Computed values

tin(IV) pyrophosphate (SnP2O7) (P2_1/c) | a calculation of effective masses (r²SCAN on HSE06's structure, without spin-orbit coupling) | distance from the electrons' edge to the other spin's 0.00 eV | electrons' distance to the next band at their edge 0.65 eV | holes' least distance to the next band, among the states near their edge 0.00 eV | hole mass in the lightest direction 3.31 mₑ | distance from the holes' edge to the other spin's 0.00 eV | holes' distance to the next band at their edge 0.00 eV
rutile HfO2 (P42/mnm) | a calculation of effective masses (r²SCAN on HSE06's structure, without spin-orbit coupling) | distance from the electrons' edge to the other spin's 0.00 eV | electrons' distance to the next band at their edge 0.13 eV | holes' least distance to the next band, among the states near their edge 0.40 eV | hole mass in the lightest direction 1.98 mₑ | hole mass in the heaviest direction 2.24 mₑ | distance from the holes' edge to the other spin's 0.00 eV
lithium gallate (LiGaO2) (Cm) | a calculation of effective masses (r²SCAN on HSE06's structure, without spin-orbit coupling) | distance from the electrons' edge to the other spin's 0.00 eV | electrons' distance to the next band at their edge 0.79 eV | holes' least distance to the next band, among the states near their edge 0.66 eV | hole mass in the lightest direction 0.94 mₑ | distance from the holes' edge to the other spin's 0.00 eV | holes' distance to the next band at their edge 0.79 eV
pyrochlore lutetium stannate | a calculation of effective masses (r²SCAN on HSE06's structure, without spin-orbit coupling) | distance from the electrons' edge to the other spin's 0.00 eV | electrons' distance to the next band at their edge 2.05 eV | holes' least distance to the next band, among the states near their edge 0.00 eV | hole mass in the lightest direction 1.89 mₑ | hole mass in the heaviest direction 1.89 mₑ | distance from the holes' edge to the other spin's 0.00 eV
rutile GeO2 (P42/mnm) | a calculation of effective masses (r²SCAN on HSE06's structure, without spin-orbit coupling) | distance from the electrons' edge to the other spin's 0.00 eV | electrons' distance to the next band at their edge 4.14 eV | holes' least distance to the next band, among the states near their edge 0.72 eV | hole mass in the lightest direction 1.22 mₑ | hole mass in the heaviest direction 1.90 mₑ | distance from the holes' edge to the other spin's 0.00 eV